Calculated properties

crystal; symmetry; case; theory; result
trigonal S2SnTe2Zr; P3m1, no. 156; +1.5% uniaxial strain along [11-20], other dimensions held; r²SCAN+D3(BJ); "density of states within about 0.2 eV of the Fermi level 0.143 states/eV per atom; energy relative to the unstrained cell 1.591 meV/atom; uniaxial stress, positive in tension 1.293 GPa"
tetragonal CaGa6Zn; P4/mmm, no. 123; -; vdW-DF3-opt1; density of states within about 0.2 eV of the Fermi level 0.337 states/eV per atom